DFT results

We ran DD-RSH-CAM on Hf_Ga in ordered Ga0.125Al0.875N (space group No. 8) (an ordered alloy) (remark: spin-orbit coupling matters here, and is left out; less sure for a partly filled d or f shell; a lower state may be missing; this method missed its lab check) and found that its (+1/0) charge transition level above the VBM is 5.42 eV and its (+1/0) charge transition level below the CBM is 0.57 eV.

We ran HSE06 on Ni_i in ferroelectric LiTaO3 (with the pure elements as reservoirs) (remark: a lower state may be missing; a hybrid suits this metal reservoir poorly; not checked against measurements) and found that its energy of formation for net charge 0 with the electron chemical potential at the VBM is 3.17 eV.

We ran RPBE on r2SCAN geometries on slip by 1/2[110] on the (001) plane in Pt (space group No. 225) (remark: not checked against measurements) and found that its γus (normal relaxation only) is 474 mJ/m².

When one Kr atom in amorphous silicon oxycarbide with 9% C and no H (modelled as Si42C10O64) (at one cell's bottleneck, in a ring of 10 Si, 1 C and 9 O atoms, centred 2.31 Å from the nearest atom of the undisturbed glass, closest contact Kr to O 2.62 Å, at the transition state) is calculated with r2SCAN+rVV10 (remark: the glass is a bond-switching model), the highest harmonic vibrational wavenumber of the guest in the rigid glass is 200 cm-1 and the harmonic vibrational frequency of the guest's 2nd highest mode with the glass atoms frozen is 80 cm-1.

We ran r2SCAN on a Zn atom (bonded to 5 O; 3.98 Å from the defect) at interstitial H (charge -1; as H on metal; nearest metals In at 1.7 Å, In at 2.0 Å, Ga at 2.6 Å, Ga at 2.7 Å and Ga at 3.5 Å) in amorphous In-Ga-Zn oxide (In:Ga:Zn = 3:2:1) (remark: not checked against measurements; a learned potential made the glass; usually not the lowest form at this charge; without the cell's charged background, about 0.2 eV higher per unit of positive charge; with the core hole its sign may differ) and found that its initial-state Zn 1s binding energy relative to the average for zinc in the defect-free film is 0.27 eV and its initial-state Zn 1s core-level binding energy shift relative to the same atom in the defect-free structure is -0.02 eV.

When Mo solute atom at an W lattice site, coherent TB on (112), in W (space group No. 229) is calculated with RPBE on r2SCAN geometries (remark: not checked against measurements), the segregation energy at the site closest to the fault plane (negative = bound) is -0.005 eV and the segregation energy at the lowest-energy site near the fault (negative = bound) is -0.042 eV.

We ran harmonic transition-state theory on rev-vdW-DF2 on the reaction Al(acac)(CH3)2* → Al(acac)(CH3)* + CH3* on Al-terminated RuAl(100) (acac: acetylacetonate) (remark: this method missed its lab check on barriers; no saddle, as the path falls straight to the products) and found that its log10 k_fwd (s⁻¹) at 200 °C is 7.6, its log10 k_fwd (s⁻¹) at 300 °C is 8.3, its log10 k_fwd (s⁻¹) at 400 °C is 8.8, its lg(k_rev/s⁻¹) at 300 °C, site-normalised, unit coverages is 7.8 and its log10 of the reaction probability per incident gas molecule at 300 °C is 0.0.

When a C atom (in C2H5; bonded to 3 H and C) of reacted GaEt3 (split into C4H10Ga (on Al and Ni) and C2H5 (on Al and Ni)) on bare NiAl(110) (coverage 1.08 per nm²) is calculated with r2SCAN ΔSCF on r2SCAN+rVV10 geometries (remark: its lab check passed, but had no case like this; other products may be lower), the BE(C 1s) relative to the Fermi edge with single-line experimental calibration is 284.61 eV.

We ran RPBE on rescaled r2SCAN geometries on a free-standing 4.05 nm thick (111) film of Au (space group Fm-3m) (17 atomic layers) (remark: not checked against measurements) and found that its excess energy with respect to bulk at 0 K is 0.029 eV/atom and its energy relative to bulk, normalised to the nominal surface area (T = 0 K) is 0.51 J/m2.

We ran HSE06 on Cu_Hf in ordered Hf0.5Zr0.5O2 (space group No. 7) (net spin 3 μB at charge +2 and 4 μB at charge +1, in a metastable form at charge +2) (remark: the same atoms are lower as another defect; may be a broken-symmetry spin state; one charge is never the lowest (negative U); the spin is unsure; the host also self-traps holes; such barriers missed their lab check, and real ones can be far lower) and found that its classical h⁺ capture barrier (CCD curve crossing, q_initial = +1) is 0.12 eV.

We ran optB88-vdW//r2SCAN+rVV10 on the reaction Ru(chd)(CO)3 → Ru(chd)(CO)2* + CO* (Ru(chd)(CO)3 = tricarbonyl(1,3-cyclohexadiene)ruthenium) at a full inhibitor layer of butanal (bound by butanal → C4H7O* + ½ H2; 5.6 per nm²), less one molecule per cell, on clean TiN (100) facet (1.78 nm² cell) (remark: not checked against measurements; its electronic state is in doubt) and found that its transition-state energy relative to the adsorbed state is 1.90 eV.

When the removal of one surface atom as SiF(g) on Si0.5Ge0.5(100), with OH on each dimer's Si and H on its Ge, on alternate sides of the row, after replacing 2.4 OH per nm² by F (1.23 nm² cell) is calculated with rev-vdW-DF2//r2SCAN+rVV10 (remark: not checked against measurements; an upper bound; one random arrangement of the alloy), the minimum removal energy over the sites sampled, any ligands coming from the surface is 5.05 eV.

We ran transition-state theory on PBE0-D3(BJ) on the gas-phase reaction As(iPr)3 → AsH(iPr)2 + propene (remark: not checked against measurements) and found that its base-10 logarithm of the high-pressure limiting rate constant (in s⁻¹) at 200 °C is -14.2, its base-10 logarithm of the high-pressure limiting rate constant (in s⁻¹) at 300 °C is -9.3 and its base-10 logarithm of the high-pressure limiting rate constant (in s⁻¹) at 400 °C is -5.8.

We ran r2SCAN on a Ga atom (bonded to 5 O; 2.50 Å from the defect) at interstitial H (charge -1; as a hydroxyl; nearest metals In at 2.5 Å, Ga at 2.5 Å, In at 2.6 Å, In at 2.6 Å and In at 2.9 Å) in amorphous oxide of In and Ga in the atomic ratio 2:1 (remark: not checked against measurements; a learned potential made the glass; it may ionize in a larger cell; metals trap two of the electrons, and in HSE06 such forms are almost never as stable as charge +1; includes a lasting rearrangement of the glass; without the cell's charged background, about 0.2 eV higher per unit of positive charge; with the core hole its sign may differ) and found that its initial-state Ga 1s binding energy relative to the average for gallium in the defect-free film is -0.20 eV and its initial-state Ga 1s core-level binding energy shift relative to the same atom in the defect-free structure is 0.14 eV.

We ran r2SCAN-D4//ωB97X-D3(BJ) on the gas-phase dissociative electron attachment e⁻ + RhH(PF3)3 → RhH(PF3)2 + PF3⁻ (remark: not checked against measurements) and found that its thermodynamic threshold (T = 0 K) is 2.02 eV.

We ran r2SCAN+rVV10 on the initially bare (10-10) surface of AlN after replacing 3.2 N per nm² with 3 Br each (0.93 nm² cell) (remark: a rebuilt layer, which a real surface needn't reach) and found that its broken back-bond count per simulation cell is 1.

When the isolated neutral He–Nb diatomic system (lowest electronic state found, positive if the Nb end is positive) is calculated with scalar-relativistic r2SCAN, the net electric dipole at a pair distance of 0.3 Å is 0.50 D, the net electric dipole at a pair distance of 0.35 Å is 0.58 D, the net electric dipole at a pair distance of 0.4 Å is 0.67 D, the net electric dipole at a pair distance of 0.45 Å is 0.79 D, the net electric dipole at a pair distance of 0.5 Å is 0.91 D and the net electric dipole at a pair distance of 0.6 Å is 1.12 D.

We ran transition-state theory on rev-vdW-DF2//r2SCAN+rVV10 on the reaction MoCl5 → MoCl4* + Cl* at a full inhibitor layer of acetylacetone (enol) (bound by Hacac → C5H7O2* + H*; 2.6 per nm²), less one molecule per cell, on bare C54-phase TiSi2(001) (1.57 nm² cell, gas at 10 Pa) (remark: not checked against measurements; from a constrained structure, not a true saddle; other bonds change too; the inhibitors move aside, over an unknown barrier; the product can fall back, so it assumes a further step that takes 1 s; the slab has a lower form; with estimated vibrations) and found that its lg(r_net / s⁻¹) per site, competing pathways excluded, T = 250 °C is 4.1, its lg(r_net / s⁻¹) per site, competing pathways excluded, T = 400 °C is 3.8 and its lg(r_net / s⁻¹) per site, competing pathways excluded, T = 550 °C is 3.6.

When the gas-phase dissociative ionization e⁻ + Hdmae → CH2NMe2 + CH2OH⁺ + 2 e⁻ (parent molecule: 2-dimethylaminoethanol) is calculated with PBE0-D3(BJ)//ωB97X-D3(BJ), the thermodynamic threshold (T = 0 K) is 10.86 eV.

When 3C-SiC:As (F-43m, [As] = 1.8×10²¹ cm⁻³, 3.7% of Si sites) (periodic array of neutral dopants, at the undoped r2SCAN lattice, no spin-orbit coupling) is calculated with HSE06 on r2SCAN geometries (remark: not checked against measurements), the rms electron–defect scattering matrix element of the dopant multiplied by supercell volume Ω, for q = 0.96 Å⁻¹ at 0.89 eV from the conduction band edge is 14 eV Å³.

When an O atom (bonded to C, and to Zr of the surface; accepting an H bond from O) of intact adsorbed HCOOH on hydroxylated monoclinic ZrO2 (-111) facet with 4.5 μ-OH groups per nm² (coverage 0.75 per nm²) is calculated with PBEsol ΔSCF on r2SCAN+rVV10 geometries (remark: its lab check passed, but had no case like this; at best metastable, as a reacted form is lower; a bond of the surface opens), the oxygen 1s ionisation energy referred to the adsorbate-free surface's vacuum level after calibration against a single measured line is 535.86 eV and the binding energy offset of the oxygen 1s photoemission peak from the substrate's own peak is 1.03 eV.

When the reaction SiH2* → SiH* + H* (decomposition of an adsorbed fragment; the group's H moves to a surface Si atom that is bonded to its site) bridging neighbouring atoms of two dimers in one row (Si and Si) on otherwise clean Si(001)-2×1 with one P atom replacing the atom at the nearest equivalent top site not bonded to the site (2.36 nm² cell) is calculated with r2SCAN+rVV10 (remark: not checked against measurements; a structure isn't fully relaxed), the energy of reaction is 0.10 eV.

We ran HSE06 ΔSCF on r2SCAN geometries on the metal atom (of those within 4 Å) whose 1s level changes most at an O vacancy (charge +2) in In-Ga-Zn oxide (amorphous, 1:2:1 metal atomic ratio) (remark: not checked against measurements; a learned potential made the glass; without the cell's charged background, about 0.2 eV higher per unit of positive charge; some sites include a lasting rearrangement of the glass) and found that its average Ga 2p binding energy shift for 7 sites occupied by Ga, with respect to the Ga average in the defect-free film is 0.65 eV, its lowest shift in Ga 2p core-electron binding energy (ΔCEBE) among 7 gallium sites, measured from the gallium mean in the defect-free film is 0.19 eV, its ΔBE(Ga 2p) relative to the Ga mean in the defect-free film (max of 7 Ga sites) is 1.21 eV, its average In 3d binding energy shift for 4 sites occupied by In, with respect to the In average in the defect-free film is 0.20 eV, its lowest shift in In 3d core-electron binding energy (ΔCEBE) among 4 indium sites, measured from the indium mean in the defect-free film is -0.15 eV and its ΔBE(In 3d) relative to the In mean in the defect-free film (max of 4 In sites) is 0.84 eV.

We ran HSE06//r2SCAN+rVV10 on anatase TiO2(101) after O-to-Br exchange of 2.6 O atoms/nm² (2 Br per O removed), starting from the clean surface (1.16 nm² cell) and found that its VBM of the upper half of the slab vs. vacuum is -7.72 eV and its CBM of the slab's upper half vs. vacuum is -5.49 eV.